Calculated properties

Compound	Case	Theory	Remark	Result
organosilicate glass (SiCOH) with two methyl groups to three Si (modelled as Si27C18O45H54)	reaction Si-O + H2O → Si-OH + H-O of one molecule with one Si-O bond, at one 1.62 Å bond picked as typical, with the attacked Si bonded to 3 O and 1 C, and the leaving O to 2 Si at an angle of 150° to the bond	PBE0-D3(BJ) on r2SCAN+rVV10 geometries	the glass is a bond-switching model	theoretical Eg (Γ point, unreacted cell without the molecule) 7.91 eV; theoretical HOMO–LUMO gap of the reactant-complex cell at Γ 7.66 eV; theoretical supercell bandgap at the Γ point in the transition state 7.49 eV; theoretical Eg(Γ) of the product cell 7.89 eV
hydrogenated amorphous silicon carbide (SiC:H) with 42% H (modelled as Si40C44H60)	reaction Si-Si + H2 → Si-H + H-Si of one molecule with one Si-Si bond, at one 2.28 Å bond picked as typical, with the attacked Si bonded to 2 C and 2 Si, and the leaving Si to 3 C and 1 Si at angles of 103°, 112° and 117° to the bond	r2SCAN+rVV10	the glass is a bond-switching model; leaves out any barrier to the bond's final parting	theoretical supercell bandgap at the Γ point in the transition state 2.33 eV
amorphous hydrogenated silicon carbonitride (a-SiCN:H) containing 39 at.% hydrogen (Si36N22C28H54 model)	reaction Si-N + CH3OH → Si-OCH3 + H-N of one molecule with one Si-N bond, one typical 1.72 Å Si–N bond, bonded neighbours: 2 N and 2 C for the target Si, 3 Si for the outgoing N, whose back-bonds lie at 113° and 121° to the bond	PBE0-D3(BJ) on r2SCAN+rVV10 geometries	the glass is a bond-switching model	theoretical Eg (Γ point, unreacted cell without the molecule) 5.49 eV; theoretical HOMO–LUMO gap of the reactant-complex cell at Γ 5.57 eV